We ran r2SCAN+rVV10 on C3CrTaZr (space group Imm2) and found that its density of electronic states g(E) within roughly 0.2 eV on either side of the Fermi level is 0.268 states/eV per atom, its spin polarization around the Fermi energy is 40.38 % and its highest spin moment of any atom is 2.375 μ_B.
When Br3FFr6H2 (space group Cm) is calculated with DD-r2SCANH+SOC, the calculated Eg is 5.02 eV.
We ran DFT-HSE06 on the (0 1 0) Au3Pd2Sn2 surface (space group C2/m) (slab thickness = 5.2 Å) and found that its E_vac − EF is 4.65 eV.
We ran BEEF-vdW on the (1 1 0) Co4Mn surface (space group I4/m) (slab thickness = 3.9 Å) and found that its magnetic moment per atom is 2.18 μ_B/atom.
When the neutral point defect N(i) in AlPd5Pt2 (space group Pbam) (32-atom cell, chemical potentials of the pure elements) is calculated with BLYP (remark: doubtful: it includes the strain energy of another functional's geometry), the E_form is 2.49 eV.
We ran DFT-PBEsol on tungsten mononitride (WN) (space group Pm-3m) and found that its density of electronic states g(E) within roughly 0.2 eV on either side of the Fermi level is 0.288 states/eV per atom.
When the (110) surface of YZrCo2 (space group P4/mmm) (4.5 Å film) is calculated with DFT-HSE06, the magnetic moment per atom is 0.24 μ_B/atom.
When VAlFe2 (space group F222) is calculated with MS-B86bl (remark: doubtful), the density of electronic states g(E) within roughly 0.4 eV on either side of the Fermi level is 0.620 states/eV per atom, the spin polarization around the Fermi energy is -32.88 % and the highest spin moment of any atom is 1.900 μ_B.
We ran DFT-HSE06 on As8VW (space group C2) and found that its calculated Eg is 0.00 eV.
We ran DFT-PBEsol on the neutral point defect V(Si) in AuCu2S4Si (space group I-42m) (32-atom cell, chemical potentials of the pure elements) and found that its E_form is 3.66 eV.
When CsCl-type iron monosilicide is calculated with DFT-r2SCAN, the V/N is 10.2 Å³ per atom.
When Sb substituting for Te (site 3 of 3) in Cd4ZnSe2Te3 (space group C2) (1 in 9) is calculated with SOGGA (remark: doubtful: it includes the strain energy of another functional's geometry), the substitution energy is 1.57 eV.